Computed values

According to r2SCAN+rVV10//rev-vdW-DF2, AlH3(N(CH3)3) adsorbed on Mo(110) precovered with 2.3 acac per nm² (1.75 nm² cell, acac: acetylacetonate) (remark: the same calculation in rev-vdW-DF2 missed its lab check on clean surfaces; it may split as it lands; the layer has a lower arrangement that the search missed) has a ΔE_ads (negative for stable adsorption) of -3.51 eV.
At the RPBE//rev-vdW-DF2 level, adsorbed CH₃CH(CH₃)OH on Ir(111) with preadsorbed CO at 7.8 per nm² (A = 1.03 nm²) (remark: the same calculation in rev-vdW-DF2 missed its lab check on clean surfaces; the layer rearranges into a higher form than its reference, and a lower one may exist) shows a ΔE_ads (negative for stable adsorption) of 0.99 eV and an adsorption energy difference from the bare surface (positive if weaker) of 0.96 eV.
According to ωB97M-V//r2SCAN+rVV10, 2,2,6,6-tetramethyl-3,5-heptanedione (enol) adsorbed on hydroxylated anatase TiO2(001), with 4.7 terminal OH per nm² (adsorbed as the whole molecule, 0.39 per square nanometre) (remark: not checked against measurements; the real surface's reconstruction is left out) has a binding energy to the surface (negative if bound) of -1.11 eV.
At the r2SCAN+rVV10 level, CH4 adsorbed on Si(111), with one OH on each top Si atom (coverage 0.87 per nm², intact) (remark: not checked against measurements; an idealized termination) shows a binding energy to the surface (negative if bound) of -0.13 eV.
At the optB88-vdW//rev-vdW-DF2 level, O₂ on Ru(0001) with 1.9 preadsorbed MeCp ligands per nm² (A = 1.59 nm²) (remark: the same calculation in rev-vdW-DF2 missed its lab check on clean surfaces; an adsorbed state may be short-lived) shows a ΔE_ads (negative for stable adsorption) of -2.28 eV.
At the r2SCAN+rVV10 level, the β-Si₃N₄(101̄0) surface bearing 4.5 NH₂ and 4.5 NH per nm², with adsorbed O₂ (adsorbed as the whole molecule, 0.76 per square nanometre) (remark: not checked against measurements; at best metastable, as a reacted form is lower in r2SCAN+rVV10) shows a binding energy to the surface (negative if bound) of -0.17 eV.